Computed values

monoclinic cuprous chromite [C2/m] (+1% biaxial strain parallel to (001)) was studied in GGA-PBEsol, where its a-axis length equals 4.980 Å, its unit cell dimension b equals 2.988 Å, its cell parameter along the c axis equals 5.934 Å, its ρ equals 5.756 g/cc, its average nearest-neighbour interatomic distance equals 1.871 Å and its shortest Cu–neighbor distance in the first coordination shell equals 1.837 Å. L11 NiCu was studied in TPSS (remark: doubtful), where its electronic density of states near the Fermi level (within about 0.2 eV) equals 0.794 states/eV per atom. Within rSCAN, monoclinic YLuSi2O7 [C2] is found to have a theoretical bandgap of 5.4 eV. ScInN2 [R-3m] (+2% biaxial strain in the (0001) plane) was studied in GGA-PBEsol, where its a-axis length equals 3.298 Å, its cell parameter along the c axis equals 31.05 Å, its ρ equals 6.396 g/cc, its average nearest-neighbour interatomic distance equals 2.288 Å, its shortest N–neighbor distance in the first coordination shell equals 2.256 Å and its d_max from N to its first coordination shell equals 2.334 Å.